Simulation summary

H interstitial in an amorphous In-Mg mixed oxide (In:Mg = 5:1 by moles of metal), 145-atom model no. 5 / HSE06 (relaxed in HSE06) + transition-state theory with r2SCAN prefactors (remark: a learned potential made the glass; the activation energy is too high, to judge by measurements on In-Ga-Zn oxides) / activation energy of the defect's diffusivity at charge +1, 100 to 400 °C: 0.89 eV / log10 of the Arrhenius prefactor of the diffusivity in cm²/s for charge +1 between 100 and 400 °C: -2.7
low-density amorphous InGaZnO4 (mass density 5.53 g/cm³) containing an H_i defect, 168-atom model no. 4 / HISS + transition-state theory with r2SCAN prefactors (remark: a learned potential made the glass; the activation energy is too high, to judge by measurements; corrected for the glass's own relaxation) / activation energy of the defect's diffusivity at charge +1, 100 to 400 °C: 1.61 eV / log10 of the Arrhenius prefactor of the diffusivity in cm²/s for charge +1 between 100 and 400 °C: -0.3
hydrogen interstitial (H_i) in a-In-Sn-Zn-O with In:Sn:Zn = 4:1:1, 150-atom model no. 6 / DD-PBE0 + transition-state theory with r2SCAN prefactors (remark: a learned potential made the glass; the activation energy is too high, to judge by measurements on In-Ga-Zn oxides) / activation energy of the defect's diffusivity at charge +1, 100 to 400 °C: 1.40 eV / log10 of the Arrhenius prefactor of the diffusivity in cm²/s for charge +1 between 100 and 400 °C: -1.2
H interstitial in an amorphous Sn-Zn mixed oxide (Sn:Zn = 1:1 by moles of metal), 155-atom model no. 3 / HSE06 (relaxed in HSE06) + transition-state theory with r2SCAN prefactors (remark: a learned potential made the glass; the activation energy is too high, to judge by measurements on In-Ga-Zn oxides) / activation energy of the defect's diffusivity at charge +1, 100 to 400 °C: 1.02 eV / log10 of the Arrhenius prefactor of the diffusivity in cm²/s for charge +1 between 100 and 400 °C: -2.3